DFT results

## InNa3Cl6 [#146], Hg_Na center (site 3 of 3), substitution level 1/9
DFT (r2SCAN) results
remark: doubtful
computed largest gap near E_F: 2.154 eV

## GaIn7As4Sb4 [#6], Si_As center (site 1 of 4), substitution level 1/8
r2SCAN+SOC results
remark: doubtful: it includes the strain energy of another functional's geometry
substitution energy E_sub: 1.23 eV

## Al4NiRu3 [#139], neutral Ru_Ni center, 32-site supercell, all Δμ = 0 relative to the elemental phases
DFT (r2SCAN) results
formation enthalpy: 0.28 eV

## Zn4RbP3 [#166], neutral V_Zn center (4-fold site), 32-site supercell, all Δμ = 0 relative to the elemental phases
DFT (LDA) results
remark: doubtful: it includes the strain energy of another functional's geometry
formation enthalpy: 0.98 eV